formula	space group	functional	result
PbSnBeMgAs₄	I4̄, tetragonal	DFT (r2SCAN)	elastic stiffness constant C33 91.45 GPa; elastic stiffness constant C44 38.88 GPa; mixing enthalpy with respect to I4̄ MgBeSn₂As₄ and I4̄ MgBePb₂As₄ 5.833 meV/atom; Poisson's ratio from the Hill-averaged bulk and shear moduli 0.275; speed of sound (longitudinal, polycrystalline) 4.253 km/s; transverse elastic wave velocity in the polycrystal 2.370 km/s
Rb4SSe	P4/mmm	DFT-PBEsol	elastic stiffness constant C33 29.14 GPa; elastic stiffness constant C44 6.46 GPa; Poisson's ratio from the Hill-averaged bulk and shear moduli 0.302; speed of sound (longitudinal, polycrystalline) 2.895 km/s; transverse elastic wave velocity in the polycrystal 1.541 km/s; Debye characteristic temperature from elastic data 150.3 K
Mn₃Cr₂V	P4/mmm, tetragonal	DFT-PBEsol	elastic stiffness constant C33 466.5 GPa; elastic stiffness constant C44 110.9 GPa; Poisson's ratio from the Hill-averaged bulk and shear moduli 0.315; speed of sound (longitudinal, polycrystalline) 7.428 km/s; transverse elastic wave velocity in the polycrystal 3.858 km/s; Debye characteristic temperature from elastic data 578.5 K
Ga₄BaO₇	P6₃/m, hexagonal	DFT (r2SCAN)	elastic stiffness constant C33 276.2 GPa; elastic stiffness constant C44 64.59 GPa; Poisson's ratio from the Hill-averaged bulk and shear moduli 0.297; speed of sound (longitudinal, polycrystalline) 6.528 km/s; transverse elastic wave velocity in the polycrystal 3.510 km/s; Debye characteristic temperature from elastic data 499.2 K